First-principles data

[TASK] O-vacancy defect near the SiO2–4H-SiC(11-20) interface, 2-coordinated site (all Si) in amorphous SiO2, 4.9 Å away from interface 1 (remark: one site in one model; not converged with the cell's size; the same calculation in HSE06 missed its lab check): effective correlation energy U for defect charge q = +1 = -2.20 eV
[DD-PBE0] O_i in a-InGaZnO4 (quench rate 270 K/ps), peroxide site, distances for charge 0: r(Zn–O_a) = 1.91, 1.98 Å, r(Ga–O_b) = 1.91 Å, r(Zn–O_b) = 2.16 Å (remark: a learned potential made the glass; not checked against measurements, and a related check on crystals missed; a single hole may be bound too weakly; one site in one model): correlation energy U = -0.81 eV
[HISS] three-coordinated Si defect (2 × Si, 1 × O neighbors) near the interface of Si(001) with SiO2, located in Si, interface 1 at a distance of 1.3 Å (remark: one site in one model; the same calculation in HSE06 failed its lab check): effective correlation energy U for defect charge q = 0 = 1.17 eV
[TASK] extra H atom at an interstitial site near the amorphous Al2O3/amorphous SiO2 interface, distance to interface 2 = 0.3 Å, in a-SiO2, CN(O) = 1 at q = +1, CN(Al) = 1 at q = -1 (remark: one site in one model; a lower state of another sort isn't counted; the H stays a proton, with its electrons on the stack's own atoms; its depth differs with its charge; the same calculation in HSE06 missed its lab check): effective correlation energy U for defect charge q = 0 = -2.22 eV